DFT results

| formula | case | functional | remark | O-H stretching vibration wavenumber without anharmonic correction [cm^-1] | O-H bond length [Å] | net charge on H by Bader partitioning [e] |
|---|---|---|---|---|---|---|
| H_i in a-InGaZnO4 (quench rate 3 K/ps) | hydroxyl on Zn and In (O–metal distances 1.95 and 2.17 Å in that order), charge -1, closest O to H outside the hydroxyl at 1.66 Å | r2SCAN | a learned potential made the glass; this method's wavenumbers just missed their lab check | 3283 | 0.984 | 0.60 |